Simulation summary

We ran r2SCAN+rVV10 on Co_2 adsorbed on O-for-N substituted TiN(111) (the next N layer fully replaced by O) (most stable cluster geometry obtained, surface reaction not included) (remark: this method missed its lab check; its magnetic state differs between methods; an idealized termination) and found that its island binding energy per atom with respect to well-separated adatoms (> 0 if bound) is -0.17 eV, its reaction energy for cluster(N) → cluster(N−1) + isolated adatom, all adsorbed is -0.35 eV and its per-atom atomization energy of the supported cluster, to free atoms and the bare surface is 2.68 eV.
We ran r2SCAN+rVV10 on monoclinic (P21/c) HfO2 with Lu on 6.25% of the cation sites and Nb on 6.25% of the cation sites (stress-free, one quasi-random Hf28Lu2Nb2O64 cell) (remark: not checked against measurements) and found that its shortest lattice parameter of the pseudocubic cell is 5.092 angstrom, its intermediate-length cell edge in the pseudocubic setting is 5.189 angstrom and its largest of the three pseudocubic cell lengths is 5.261 angstrom.
We ran DFT (PBEsol) on perovskite SrTiO3 with 4 Y for Sr and 4 Al for Ti in 8 formula units (one quasi-random cell, stress-free, space group P1, pseudocubic axes a ≤ b ≤ c) (remark: the same calculation in r2SCAN+rVV10 missed its lab check; the cell is polar, so this may be a frozen ferroelectric's response; omits the quantum motion that keeps real SrTiO3 non-polar) and found that its frequency of the soft mode polarized along a is 114 cm-1, its b-axis soft-mode frequency is 152 cm-1, its frequency of the soft mode polarized along c is 72 cm-1, its relative contribution of the soft mode to the lattice dielectric constant along a is 0.20, its relative weight of the soft mode in the phonon part of the permittivity (E ∥ b) is 0.12 and its ratio of the soft-mode dielectric strength to the ionic permittivity along c is 0.22.
We ran PBE0-D3(BJ)//ωB97X-D3(BJ) on the gas-phase dissociative electron attachment e⁻ + Si(vinyl)3 → Si(vinyl)2 + C2H3⁻ (remark: not checked against measurements) and found that its thermodynamic threshold (T = 0 K) is 2.60 eV.
We ran CCSD(T)//ωB97X-D3(BJ) on the abstraction reaction ZrF4 + SiH3 → ZrF3 + SiH3F in the gas phase (remark: the same calculation in ωB97M-V missed its lab check on transition metals' reaction enthalpies) and found that its heat of reaction ΔH at 298 K is 25.5 kJ/mol.
We ran r2SCAN on r2SCAN+rVV10 geometries on a C atom (in C6H15HfN2; bonded to H, N, C and Hf) of the adsorbed product of the step O-Hf(NEtMe)3* → O-Hf(NEtMe)(NMeCHMe)* + HNEtMe (earlier: Hf(NEtMe)4 binds at O-H and loses NEtMe as HNEtMe) on hydroxylated m-HfO2(-111) with terminal and bridging OH coverages of 2.3 and 2.3 nm⁻² (adsorption density 0.76 nm⁻²) (remark: the product may have lower forms) and found that its initial-state Bader charge of C (no core hole) is -0.14 e, its Q_Bader of C (final state, incl. core-hole charge) is -0.86 e and its screening electrons gained by the adsorbate with the core hole (Bader count, which overstates charge transfer) is 0.23.
When a Cu_Al center in Ru2Al3 (I4/mmm) (Wyckoff position 2a of Al) is calculated with DFT (PBEsol) (remark: not checked against measurements), the defect formation energy relative to the lowest-energy Cu site at the Ru-rich limit where a native defect becomes spontaneous is 0.47 eV, the defect formation energy relative to the lowest-energy Cu site at the Al-rich limit where a native defect becomes spontaneous is 2.43 eV and the relative formation energy of Cu (most stable site = 0) at chemical potentials midway between the two limits is 0.61 eV.
When the I2 stacking fault on (0001) in GaN (P63mc) (under 3% compressive strain along the plane's normal, counting the work against that constant stress) is calculated with HSE06 on r2SCAN geometries (remark: not checked against measurements), the planar fault energy is 92.5 mJ/m².
We ran ωB97M-V without VV10//ωB97X-D3(BJ) on gaseous SnMe3(NCO) (name: (isocyanato)trimethyltin) (remark: not checked against measurements) and found that its mean static electronic polarizability ⟨α⟩ is 14.5 Å³.
We ran DFT-LDA on Ga-doped m-Hf0.5Zr0.5O2 (P21/c), 12.5 cat% Ga, with 3.12% compensating O vacancies (unstressed, disorder represented by a single Hf14Zr14Ga4O62 quasirandom cell) (remark: not checked against measurements) and found that its shortest lattice parameter of the pseudocubic cell is 5.053 angstrom, its intermediate-length cell edge in the pseudocubic setting is 5.111 angstrom and its largest of the three pseudocubic cell lengths is 5.235 angstrom.
We ran PBEsol on r2SCAN+rVV10 geometries on perovskite SrTiO3 with 5 Sr replaced by Ba in a supercell of 8 formula units (Cm (No. 8), single SQS cell at zero stress, a ≤ b ≤ c in the pseudocubic setting) (remark: not checked against measurements) and found that its site-averaged aa component of the Ti Born effective charge tensor is 6.56 e, its average Born effective charge of Ti along the b axis is 6.56 e, its ⟨Z*_cc⟩ of Ti is 6.56 e, its site-averaged aa component of the O Born effective charge tensor is -3.09 e, its average Born effective charge of O along the b axis is -3.09 e and its ⟨Z*_cc⟩ of O is -3.09 e.
When the transition state of the gas-phase oxygen transfer RhCl(CO) + N2O → RhOCl(CO) + N2 (triplet path) is calculated with ωB97X-D3(BJ), the sum of atomic spin populations over the first reactant is 1.55.
We ran HSE06 hybrid DFT on a Si_Al center in zinc-blende AlP (F-43m) (defect charge of +1) and found that its separation between the silicon atom and each of its 4 nearest phosphorus atoms is 2.28 angstrom and its Si–P bond-stretching force constant (4 nearest P neighbours) is 7.4 eV/Å².
We ran r2SCAN+rVV10 on a near-interface Si dangling bond with three O neighbours in SiO2 on the polar 4H-SiC surfaces (4.6 Å into the amorphous SiO2 from interface 1, the Si face, (0001), of 4H-SiC against SiO2, total charge 0, reaction: Si-Cl + H2O → Si-OH + HCl) (remark: one path at one site in one model; an end point may not be fully relaxed; a higher saddle may be missing; the path dips below its end; the products have a lower arrangement; not checked against measurements) and found that its back-reaction barrier, E_b,rev is 1.26 eV.
We ran r2SCAN-D4/SMD//B3LYP-D4 on the Si-N cleavage reaction in the SiN_x wet etch by aqueous H2SO4 (model cluster Si(NHSiH3)3-NH2) (3 more waters included explicitly, 1 mol dm⁻³ etchant with its components already associated, proceeds associatively, not by the lowest path found) (remark: this method missed its lab check; rough, as a constrained structure stands in for a saddle; ωB97M-V's Si-N barriers are far below those from measured etch rates) and found that its Gibbs free energy barrier at 25 °C (largest rise from the reactants or any preceding minimum) is 52.1 kJ/mol.
When the (Hf_In + Hf_In) complex in InGaZnO4 (P2/m) (Ga and Zn ordered in rows, charge +2, on the In site with 6 O at 2.17 to 2.23 Å, atom: O with 2 Ga at 1.86 to 2.05 Å and 2 Zn at 2.04 Å, 5.0 Å from the defect) is calculated with PBEsol ΔSCF on r2SCAN geometries (remark: such values missed their lab check), the O 1s XPS chemical shift vs. the equivalent site in the defect-free crystal is 0.89 eV and the ΔE_B(O 1s) relative to the perfect-crystal O site average is 0.99 eV.
When the gas-phase dissociative ionization e⁻ + Si(allyl)H3 → Si(allyl)H2⁺ + H + 2 e⁻ is calculated with r2SCAN-D4//ωB97X-D3(BJ) (remark: not checked against measurements), the thermodynamic threshold (T = 0 K) is 10.25 eV.
When the conversion of surface-bound Al(CH3)3Cl and Rh(CO)2 into surface-bound Al(CH3)2Cl and Rh(CH3)(CO)2 on Rh(111) is calculated with harmonic transition-state theory on optB88-vdW//rev-vdW-DF2 (remark: the same calculation in rev-vdW-DF2 missed its lab check on barriers; a pose with a barely broken bond is lower; the barrier may be too low, as DFT didn't follow the whole path; only an estimate, as no saddle converged), the log₁₀(k_1/s⁻¹), forward step, per site with θ = 1 for each adsorbed reactant, T = 200 °C is 10.6, the log₁₀(k_1/s⁻¹), forward step, per site with θ = 1 for each adsorbed reactant, T = 300 °C is 10.9 and the log₁₀(k_1/s⁻¹), forward step, per site with θ = 1 for each adsorbed reactant, T = 400 °C is 11.1.
When the reaction N-H* + MoO2Cl2 → N-MoO2Cl* + HCl at a full inhibitor layer of HCOOH (bound by HCOOH + NH2* → CHO2* + NH3; 4.3 per nm²), less one molecule per cell, on amorphous Si3N4 with surface densities of 4.3 NH2 and 4.3 NH per nm² (in-plane cell area 1.16 nm², pressure of the gas 10 Pa) is calculated with transition-state theory on ωB97M-V//r2SCAN+rVV10 (remark: not checked against measurements; its edge-sharing tetrahedra may be unusually reactive; one patch of a glass that a learned potential made; the slab has a lower form; with estimated vibrations), the Arrhenius activation energy at 400 °C, relative to the adsorbed state is 1.46 eV, the base-10 logarithm of the unimolecular rate constant from the adsorbed state in s⁻¹ at 400 °C is 2.3, the log10 k_r (reverse reaction, k_r in s⁻¹) at 400 °C is 6.7, the k_B T² d ln k_des/dT for the gaseous product at 400 °C is 0.41 eV, the log10 k_des (k_des in s⁻¹) for the gaseous product at 400 °C is 11.6 and the log10 γ (γ = reaction probability per collision) at 400 °C is -5.3.
We ran LAK + Boltzmann transport on P21/m AuAl(010) with one adsorbed N atom per cell (160 Å² surface cell, cell with β = 92°) (remark: the same calculation in r2SCAN missed its lab check on pure metals; includes a change of the whole surface's reconstruction; a wider cell would probably scatter more) and found that its fraction of drift momentum lost in surface scattering, 1 - p (0 if specular) is 0.503, its current-direction-averaged slope of film resistivity versus inverse thickness per surface, thick-film limit is 10.25 μΩ cm nm, its (ρ_film − ρ_0)·t/2 for a thick film with two identical surfaces, j ∥ [100] is 11.77 μΩ cm nm, its added resistivity times thickness per surface of a thick film (current perpendicular to [100]) is 8.63 μΩ cm nm, its per-defect diffuse scattering cross section is 43.0 Å² and its excess ρ·t over the clean surface for a normalized defect density of 1 nm⁻² is 8.78 μΩ cm nm.
We ran scalar-relativistic r2SCAN on an isolated neutral Ca–Fe atom pair (lowest electronic state found, positive when Fe carries the partial positive charge) and found that its electric dipole moment at an internuclear distance of 1.8 Å is -4.74 D, its electric dipole moment at an internuclear distance of 2 Å is -4.35 D and its electric dipole moment at an internuclear distance of 2.2 Å is -0.34 D.
We ran PBEsol on rescaled r2SCAN geometries on a free-standing 1.12 nm thick (110) film of Mo (Im-3m) (5 atomic layers, with 7.1 N atoms/nm² adsorbed in an ordered layer on the top face, 300 K, current along [001]) (remark: not checked against measurements) and found that its G_ball/W is 12.5 G₀/nm, its ballistic conductance per unit cross-sectional area is 0.877 ×10¹⁵ S/m², its ballistic conductance per unit area relative to bulk is 0.668, its conductivity ratio σ/σ_bulk assuming equal, constant relaxation times is 0.479 and its ballistic conductance relative to the clean film along the same crystal direction is 0.611.
We ran r2SCAN+rVV10 on a Cl atom (bonded to Hf, and to Ru of the surface; one of 2 alike) of intact adsorbed HfCl4 on Ru(0001) with a quarter monolayer of atomic oxygen adsorbed at hcp hollows in a (2×2) arrangement (adsorption density 0.99 nm⁻²) and found that its d_Cl-Hf is 2.52 angstrom, its adsorbate–substrate bond distance d(Cl–Ru) is 2.49 angstrom and its height relative to the topmost heavy atom of the surface before adsorption is 1.3 angstrom.
When an isolated neutral Na–Se atom pair (for the lowest-energy unrestricted determinant found) is calculated with scalar-relativistic r2SCAN, the N_α − N_β at R = 1.1 Å is 1, the N_α − N_β at R = 1.2 Å is 1, the N_α − N_β at R = 1.3 Å is 1, the N_α − N_β at R = 1.4 Å is 1, the N_α − N_β at R = 1.5 Å is 1 and the N_α − N_β at R = 1.6 Å is 1.
When an isolated pair of neutral Sr and Nb atoms (lowest electronic state found, positive if the Nb end is positive) is calculated with scalar-relativistic r2SCAN, the electric dipole moment at an internuclear distance of 0.7 Å is -1.05 D, the electric dipole moment at an internuclear distance of 0.8 Å is -0.26 D, the electric dipole moment at an internuclear distance of 0.9 Å is -0.27 D, the electric dipole moment at an internuclear distance of 1 Å is -0.51 D, the electric dipole moment at an internuclear distance of 1.1 Å is -0.36 D and the electric dipole moment at an internuclear distance of 1.2 Å is 0.03 D.
We ran r2SCAN+rVV10 on Hf(NO3)4 adsorbed on OH-terminated amorphous Al2O3 (7.2 OH nm⁻²) (simulation cell cross-section 1.11 nm²) (remark: includes a surface proton's move; one patch of a glass that a learned potential made; the slab has a lower form) and found that its shortest hafnium–oxygen distance, from the molecule to the surface is 2.13 angstrom, its shortest oxygen–hydrogen distance, from the molecule to the surface is 2.16 angstrom, its relative lengthening of the molecule's most elongated Hf-O bond upon adsorption is 5 % and its net molecular charge in the adsorbed state (Bader partitioning) is -0.16 e.
We ran r2SCAN+rVV10 on Si(110), with one H on each top Si atom, after adsorbing 2.4 HF per nm² (1.25 nm² cell) (remark: a rebuilt layer, which a real surface needn't reach; from a provisional projection) and found that its average ICOHP of the intact Si–Si back bonds before surface modification, for a lifted surface Si that binds 3 added F is -5.58 eV and its bond-averaged ICOHP of the back bonds to Si left intact by the modification (modified surface, outwardly displaced surface Si bound to 3 added F) is -6.09 eV.
We ran r2SCAN+rVV10 on antipolar orthorhombic (Pbca) ZrO2 with Sr on 6.25% of the cation sites and compensating vacancies on 3.12% of the O sites, with the dopants filling adjacent cation planes in turn, normal to the polar phase's c axis (σ = 0, Zr30Sr2O62 supercell) (remark: not checked against measurements) and found that its ΔE relative to the polar Pca2_1 phase is -6.0 meV per formula unit.
When the reaction CH2CCHC* → CHCCHC* + H* on Co(0001) is calculated with optB88-vdW//rev-vdW-DF2 (remark: not checked against measurements), the energy change of the surface reaction, each species adsorbed on its own is -0.33 eV.
When the gas-phase reaction Sc(Me-amd)Cp2 → Sc(CH3NC(CH2)NCH3)Cp + CpH (Me-amd: N,N'-dimethylacetamidinate) is calculated with r2SCAN-D4//PBE0-D3(BJ) (remark: the same calculation in ωB97M-V missed its lab check on main-group barriers; the saddle lies below the separated products), the activation enthalpy at 298 K (one step) is 201.7 kJ/mol.
We ran DFT (PBEsol) on pseudomorphic Re on Hf(0001) (remark: the same calculation in r2SCAN+rVV10 missed its lab check on wetting) and found that its differential formation energy per atom of monolayer 1, unstrained bulk metal reference (wetting if negative) is 1.29 eV, its energy cost per atom of growing monolayer 2 from strain-free bulk metal is 0.64 eV, its energy cost per atom of growing monolayer 3 from strain-free bulk metal is 0.74 eV, its Δγ for the first monolayer, bulk-metal reference is 2.39 J/m², its binding energy per atom of the first monolayer relative to free atoms (positive = bound) is 7.50 eV and its burial energy per atom of the first monolayer, below the substrate's top layer is -0.92 eV.
We ran ωB97M-V//ωB97X-D3(BJ) on gaseous RuBr2(CO)2 (name: dibromodicarbonylruthenium) and found that its spin multiplicity of the lowest electronic state is 1.